[r2SCAN] tetragonal ordered CuGa0.5Al0.5Se2 (space group #82) (remark: doubtful: it includes the strain energy of another functional's geometry): formation energy = -0.66 eV per atom
[PBEsol] trigonal Ta2Nb (space group #164): volume = 17.6 Å³ per atom
[PBE] monoclinic Fe2BSb (space group #4), +2.25% (001) biaxial strain, out-of-plane dimension fixed (remark: doubtful): energy relative to the unstrained cell = 10.77 meV/atom
[PET-OMAD-S+D3(BJ) (machine-learned potential)] monoclinic ordered In0.5Ga0.5Se0.75Te0.25 (space group #8): formation energy = -0.39 eV per atom
[PBE] tetragonal VTiSr2O6 (space group #123), ε_biax = -0.8% in the (100) plane: net magnetic moment = 0.09 μB per atom
[PET-OMAD-S+D3(BJ) (machine-learned potential)] trigonal Ga2InN3 (space group #156): volume = 12.5 Å³ per atom
[PET-MAD-S 1.6 (machine-learned potential)] hexagonal Sn3CuAu2 (space group #194), ε_biax = -0.75% in the (0001) plane: volume = 21.3 Å³ per atom
[PBEsol] Ba3CdF8 (space group Pm), +2.4% uniaxial strain along [100]: longest distance from Ba to its first shell of neighbours = 2.975 Å, mean transverse strain = -0.612 %
[PET-OMat-S (machine-learned potential)] A15 AuTa3, ε_biax = +0.75% in the (001) plane: energy relative to the unstrained cell = 2.213 meV/atom, mean in-plane stress, positive in tension = 2.566 GPa
[HSE06] Sc2SeTe2, sheet: electron affinity = 4.35 eV
[PBE+D3(BJ)] orthorhombic Sn2ReTaS8 (space group #25): density of states within about 0.4 eV of the Fermi level = 0.325 states/eV per atom
[PBEsol] calcite-type NiCO3, ferromagnetic configuration: net magnetic moment = 0.40 μB per atom
[rVV10] trigonal ordered GaTe0.25Se0.25S0.5 (space group #156): lowest optical phonon at the zone centre (negative if imaginary) = 20.58 cm⁻¹
[r2SCAN] TiPtSi2 (space group Pmma): density of states within about 0.2 eV of the Fermi level = 0.455 states/eV per atom
[PBEsol] trigonal Ti2WZrN4 (space group #164): density = 8.613 g/cm³, mean distance to the nearest neighbour = 2.153 Å, lattice constant a = 2.930 Å, lattice constant c = 11.07 Å, mean distance from the Ti site to its 6 nearest neighbours = 2.134 Å
[PBEsol] trigonal Re7V3 (space group #156): volume = 14.3 Å³ per atom
[PBEsol0] rutile (TiO2): calculated band gap = 4.12 eV [measured: band gap 3.0 eV (rutile)]
[PBEsol] tetragonal ScTlF4 (space group #123): lowest optical phonon at the zone centre (negative if imaginary) = -65.65 cm⁻¹, mean electronic relative permittivity = 2.779, long-wavelength refractive index (mean over directions) = 1.667, birefringence (extraordinary less ordinary index) = -0.026
[PBE0@PBE] InAlO3 (space group R3c), +0.5% biaxial strain in the (0001) plane: calculated smallest direct gap = 4.478 eV
[PBEsol] triclinic ordered Hf0.75Zr0.25O2 (space group #2), P-1 ordering, 41% unlike pairs: density = 9.181 g/cm³, mean distance to the nearest neighbour = 2.069 Å, lattice constant a = 6.679 Å, lattice constant b = 7.252 Å, lattice constant c = 7.262 Å
[LDA] tetragonal ordered Zr0.25Ti0.75N (space group #139) (remark: doubtful: it includes the strain energy of another functional's geometry): formation energy = -2.12 eV per atom
[PET-OMat-S (machine-learned potential)] tetragonal MnSnSr2O6 (space group #123) (remark: not the ground state): volume = 12.9 Å³ per atom
[LDA] PtNi6CuAl8 (space group Pmmm), -1.5% uniaxial strain along [001]: volume = 11.9 Å³ per atom
[PET-OMAD-S (machine-learned potential)] tetragonal Li3SbTe4 (space group #121): formation energy = -0.47 eV per atom